First-principles data

Within r²SCAN+rVV10, CaTi₈S₁₆ (P-3m1) is found to have an enthalpy of formation of -1.62 eV/atom.

PdCu₃Al₂ (Fddd) was studied in r2SCAN meta-GGA, where its enthalpy of formation equals -0.38 eV/atom.

Within r²SCAN+rVV10, C₁₃H₁₃Br₃O₃ (P-1) is found to have an enthalpy of formation of -0.15 eV/atom.

Within r²SCAN+rVV10, SrLa₂P (R-3m) is found to have an enthalpy of formation of -0.84 eV/atom.

Within r²SCAN+rVV10, C₁₀H₂₂O₄SeSn₂ (P-1) is found to have an enthalpy of formation of -0.32 eV/atom.

Within r2SCAN meta-GGA, MgMoRh₆ (P4/mmm) is found to have an enthalpy of formation of -0.26 eV/atom.

RbNTeO₃F₄ (P-1) was studied in r2SCAN meta-GGA, where its enthalpy of formation equals -1.68 eV/atom.

Within r2SCAN meta-GGA, SmRh₂Sn₄ (Pnma) is found to have an enthalpy of formation of -0.65 eV/atom.

Within r2SCAN meta-GGA, MgFe₆Al₆ (Immm) is found to have an enthalpy of formation of -0.21 eV/atom.

Within r²SCAN+rVV10, InPuOTe₂ (P4/nmm) is found to have an enthalpy of formation of -1.65 eV/atom.

Within r²SCAN+U, Cr2VO6 (Pbcn) is found to have an enthalpy of formation of -2.20 eV/atom.

Within r²SCAN+U, Rb₂NaMoOF₅ (Fmm2) is found to have an enthalpy of formation of -2.83 eV/atom.

Within r2SCAN meta-GGA, La₃PtO₇ (Cmcm) is found to have an enthalpy of formation of -2.75 eV/atom.

HfTiMoRh (F-43m) was studied in r2SCAN meta-GGA, where its enthalpy of formation equals -0.51 eV/atom.

Within r²SCAN+rVV10, C₁₂H₁₄N₂O (P2₁) is found to have an enthalpy of formation of -0.11 eV/atom.

Rb₄Ce₃PaS₈ (R-3m) was studied in r²SCAN+rVV10, where its enthalpy of formation equals -2.01 eV/atom.

Within r²SCAN+rVV10, Sr₃AsN (Imma) is found to have an enthalpy of formation of -1.13 eV/atom.

Within r²SCAN+rVV10, Th₂AmAs₃ (Immm) is found to have an enthalpy of formation of -1.60 eV/atom.

La8Co2Ni (Cm) was studied in r2SCAN meta-GGA, where its enthalpy of formation equals 0.01 eV/atom.

Within r2SCAN meta-GGA, Nd₂Co₃Ga₉ (Cmcm) is found to have an enthalpy of formation of -0.43 eV/atom.

C₃H₃AgN₂O₃S (P2₁/c) was studied in r²SCAN+rVV10, where its enthalpy of formation equals -0.38 eV/atom.

Sc₂Mn₂Sn₂C (C2/m) was studied in r2SCAN meta-GGA, where its enthalpy of formation equals -0.44 eV/atom.

Y5FeAg2 (Pbam) was studied in r2SCAN meta-GGA, where its enthalpy of formation equals -0.07 eV/atom.

LaNi2In2 (C2/m) was studied in r2SCAN meta-GGA, where its enthalpy of formation equals -0.45 eV/atom.

Within r2SCAN meta-GGA, LaPt2CuGa2 (Cmmm) is found to have an enthalpy of formation of -0.81 eV/atom.

Within r2SCAN meta-GGA, Hf₅Mn₄Zn (P4/mmm) is found to have an enthalpy of formation of -0.06 eV/atom.

Within r2SCAN meta-GGA, KBi₃O₄Cl₂ (Amm2) is found to have an enthalpy of formation of -1.53 eV/atom.

Within r2SCAN meta-GGA, BaAg₂GeAs (I4mm) is found to have an enthalpy of formation of -0.51 eV/atom.

Ca₃PBr₃ (I4₁32) was studied in r²SCAN+rVV10, where its enthalpy of formation equals -2.05 eV/atom.

PdHBr₄ (C2/c) was studied in r²SCAN+rVV10, where its enthalpy of formation equals -0.24 eV/atom.

Within r2SCAN meta-GGA, KErMo2O8 (Pbcn) is found to have an enthalpy of formation of -2.65 eV/atom.

CoNi₂Pd₃ (Pmmn) was studied in r2SCAN meta-GGA, where its enthalpy of formation equals 0.07 eV/atom.